We ran rVV10 on C8H8BrNSe2 (space group P21) and found that its first-shell ⟨d⟩ at the Se site is 1.903 Å.

We ran PET-OMat-S (machine-learned potential) on AgTlVF6 (space group F-43m) (remark: without LO-TO splitting) and found that its ω_max(Γ) is 539 1/cm.

When InSbTe2 (space group Imma) is calculated with PET-OMAD-S (machine-learned potential), the modulus of rigidity (Hill average) is 18.00 GPa, the VRH Young's modulus is 47.64 GPa, the highest Γ-point phonon frequency of the simulation cell is 128.0 1/cm, the relative energy E_rel (reference: R-3m ordering) is -1.317 meV atom⁻¹, the Poisson's ratio (Voigt–Reuss–Hill average) is 0.323 and the longitudinal wave speed cL in a polycrystal is 3.186 km s⁻¹.

When YGe3O6H3 (space group R3m) is calculated with DFT-r2SCAN, the hole eff. mass (directional harmonic avg.) is 2.765 mₑ.

When FeIn3 (space group P42/mnm) is calculated with HSEsol (remark: doubtful: a missing or small moment may come from starting with too little spin, or none), the calculated band gap Eg is 0.51 eV.

When ZnMn2TiO6 (space group R3) is calculated with DFT-PBEsol (remark: without LO-TO splitting), the ω_max(Γ) is 630 1/cm.

We ran SevenNet-0 (machine-learned potential) on C2H6S6 (space group P21/c) (remark: doubtful: it includes the strain energy of another functional's geometry) and found that its enthalpy of formation is 0.01 eV per atom.

When LaCu3As2 (space group P-3m1) (on the lattice of LaCu3P2) is calculated with OFR2, the DOS within ~0.2 eV of EF is 0.090 states/eV per atom.

We ran DFT-r2SCAN on Ba2Sc2O5 (space group P4/mmm) and found that its effective mass of electrons is 0.73 mₑ.

We ran DFT-PBEsol on Ag4Co (space group Ibam) and found that its V/N is 15.8 Å^3/atom.

When C18H12Br4 (space group P-1) (at 4 GPa) is calculated with r2SCAN+D3(BJ), the cell parameter a is 6.412 Å, the unit-cell edge length b is 6.937 Å, the c-axis lattice parameter is 8.599 Å, the density ρ is 2.589 g/cc, the mean distance to the closest neighbouring atom is 1.230 Å and the smallest first-neighbour distance of carbon is 1.076 Å.

When Hf2O3 (space group C2/m) is calculated with DFT (LDA), the calculated band gap Eg is 0.00 eV.

In experiments on CdSe (P63mc), the electron mass is 0.13 m_e (mean value). We ran DFT-PBEsol on CdSe (space group R3m) and found that its effective mass of electrons is 0.05 mₑ.

We ran DFT-r2SCAN on Ag2O3 (space group Fdd2) (+2% biaxial strain in the (100) plane) and found that its energy relative to the unstrained structure is 4.805 meV atom⁻¹ and its average in-plane stress (tensile positive) is 3.292 GPa.

We ran r2SCAN+D3(BJ) on GeH3BCl5NSi (space group P21/m) (at 3 GPa) and found that its V/N is 16.6 Å^3/atom.

When InAlPSb (space group Pmc21) is calculated with PET-OMAD-S (machine-learned potential) (remark: without LO-TO splitting), the ω_max(Γ) is 378 1/cm.